Simulation summary

Formula & System & Theory & Remark & Result \\
\hline
Ir(hfac)(CO)$_{2}$* → Ir(hfac)(CO)* + CO* on Ir(111) with 11.2 Al atoms nm⁻² preadsorbed & 1.61 nm² cell, hfac: hexafluoroacetylacetonate & harmonic transition-state theory on rev-vdW-DF2 & this method missed its lab check on clean surfaces' barriers; the surface itself rearranges; it may split as it lands; the search may have missed a lower arrangement of the layer; may be too fast, as any rise to the separated fragments isn't counted & log10 of the forward rate constant in s⁻¹ (200 °C) 3.1; log10 of the forward rate constant in s⁻¹ (300 °C) 4.8; log10 of the forward rate constant in s⁻¹ (400 °C) 5.9 \\
surface step MoO$_{2}$F$_{2}$* + Zn* → MoO$_{2}$F* + ZnF* on an Mo(110) slab carrying 14.3 preadsorbed Zn atoms per nm² & slab area 1.12 × 10⁻¹⁴ cm² per cell & harmonic transition-state theory on RPBE//rev-vdW-DF2 & the barrier may be too low, as DFT didn't follow the whole path; only an estimate, as no saddle converged; may be too fast, as any rise to the separated fragments isn't counted & log10 of the forward rate constant in s⁻¹ (200 °C, per site at unit coverages) 9.3; log10 of the forward rate constant in s⁻¹ (300 °C, per site at unit coverages) 9.9; log10 of the forward rate constant in s⁻¹ (400 °C, per site at unit coverages) 10.3 \\
reaction Ru(C2H4)Cp(CO)2* → RuCp(CO)2* + C2H4* on Ru(0001) & - & harmonic transition-state theory on optB88-vdW//rev-vdW-DF2 & the same calculation in rev-vdW-DF2 missed its lab check on barriers; a ligand is bound by another atom than usual; an adsorbate's ring lies on the surface, and has nearly left its metal; the path may rise further; only an estimate, as no saddle converged & log10 of the forward rate constant in s⁻¹ (200 °C) 6.3; log10 of the forward rate constant in s⁻¹ (300 °C) 7.4; log10 of the forward rate constant in s⁻¹ (400 °C) 8.1 \\
reaction Rh(EtCp)(cod)* → Rh(EtCp)* + cod* on Rh(111) precovered with 5.7 NH per nm² & 1.57 nm² cell, cod: 1,5-cyclooctadiene & harmonic transition-state theory on rev-vdW-DF2 & this method missed its lab check on clean surfaces' barriers; the barrier may be too high, as the path starts above the reactants' lowest state; DFT didn't follow the whole path; may be too fast, as any rise to the separated fragments isn't counted & log10 of the forward rate constant in s⁻¹ (200 °C) -14.5; log10 of the forward rate constant in s⁻¹ (300 °C) -9.6; log10 of the forward rate constant in s⁻¹ (400 °C) -6.2; log10 of the reaction probability per collision from the gas (300 °C, if the layer doesn't block it) -19.6 \\